First-principles data

crystal, theory, E − E_initial [eV]
"Si: silicon with 2 Na and 1 H added, and 1 Si removed, in charge state −1, structure cd41a6", r2SCAN meta-GGA, 0.30
"C: diamond with 1 N, 2 Si and 1 H added, and 4 C removed, in charge state −1, structure 63d8aa", PBEsol, -0.54
"HfO2: monoclinic HfO2 with 1 C, 1 F and 3 H added, and 1 O removed, structure 70d9c1", PBEsol, -3.89
"SiC: 4H-SiC with 3 Cl and 1 Si added, in charge state +2, structure 55e6db", PBEsol, -3.19